DFT results

r2SCAN predicts that Sr2BiAlO6 (I4/m) has a theoretical smallest direct band-gap energy E_g,dir of 1.39 eV and a theoretical band gap with SOC of 1.42 eV.

HSE06 predicts that AgCuCl6 (P-1, #2) has a theoretical smallest direct band-gap energy E_g,dir of 1.67 eV.

HSE06 gives C26H18Br2N2Ni (P-1, #2) a theoretical smallest direct band-gap energy E_g,dir of 3.53 eV and a theoretical band gap with SOC of 3.49 eV.

r2SCAN gives CaMgSnO4 (Imma, #74) a theoretical smallest direct band-gap energy E_g,dir of 3.43 eV and a theoretical band gap with SOC of 3.19 eV.

r2SCAN predicts that Ba6La2Al4O15 (P2/c, #13) has a theoretical smallest direct band-gap energy E_g,dir of 4.75 eV.

HSE06 gives Ba2CeAlS5 (Cmc21, #36) a theoretical smallest direct band-gap energy E_g,dir of 2.64 eV.

HSE06 gives Ni3O4 (Cmmm, #65) a theoretical smallest direct band-gap energy E_g,dir of 2.40 eV.

HSE06 gives Gd3ReO7 (Cmcm, #63) a theoretical smallest direct band-gap energy E_g,dir of 1.65 eV.

HSE06 predicts that DyH2Br (R-3m) (remark: 4f levels left out) has a theoretical smallest direct band-gap energy E_g,dir of 2.71 eV.

HSE06 predicts that Cs2Ca2NpS6 (C2/m, #12) has a theoretical smallest direct band-gap energy E_g,dir of 1.89 eV.

HSE06 gives Li3AuO2 (P42/mnm, #136) a theoretical smallest direct band-gap energy E_g,dir of 3.78 eV, a theoretical band gap with SOC of 3.57 eV and a theoretical direct gap E_g,dir with spin-orbit coupling included of 3.57 eV.

HSE06 predicts that CaSc2S4 (Fd-3m, #227) has a theoretical smallest direct band-gap energy E_g,dir of 3.06 eV and a theoretical band gap with SOC of 3.04 eV.

HSE06 predicts that CsMgMnBr5 (C2/c, #15) has a theoretical smallest direct band-gap energy E_g,dir of 4.80 eV.

HSE06 predicts that C4H6CuO5 (Pmn21, #31) has a theoretical smallest direct band-gap energy E_g,dir of 4.39 eV.

HSE06 gives C13H11N3OS (P-1, #2) a theoretical smallest direct band-gap energy E_g,dir of 3.79 eV and a theoretical band gap with SOC of 3.73 eV.

HSE06 predicts that Eu4OBr6 (P63mc, #186) has a theoretical smallest direct band-gap energy E_g,dir of 3.16 eV.